We ran r2SCAN+rVV10 on Ba2Cu2ThSe5 (space group C2/m, monoclinic) and found that its calculated least direct gap is 0.99 eV and its calculated band gap with spin-orbit coupling is 0.82 eV.